isolated slab with 6 metal-atom layers built from bulk Fm-3m HfO<sub>2</sub> in the (100) orientation, with 1 adsorbed H<sub>2</sub>O per face in a 25 Å² surface unit cell; one-shot HSE06 on r2SCAN+rVV10 orbitals and geometries (remark: not checked against measurements); energy of the crystal that it was cut from relative to the bulk monoclinic (P21/c) phase 238.1 meV per cation
unsupported (001) nanosheet comprising 3 cationic layers of orthorhombic Pca21-Hf<sub>0.5</sub>Zr<sub>0.5</sub>O<sub>2</sub>, c as the polar axis, Hf and Zr alternating plane by plane, 1 by 2 supercell of area 53 Å² with 1 O²⁻ shifted to its positive face from its negative face; PBEsol on r2SCAN+rVV10 geometries (remark: not checked against measurements); energy of the crystal that it was cut from relative to the bulk monoclinic (P21/c) phase 55.8 meV per cation
unsupported (011) nanosheet comprising 6 cationic layers of orthorhombic Pca21-ZrO<sub>2</sub>, uncapped clean surfaces, c-axis polar; r2SCAN+rVV10 (remark: not checked against measurements); energy of the crystal that it was cut from relative to the bulk monoclinic (P21/c) phase 34.8 meV per cation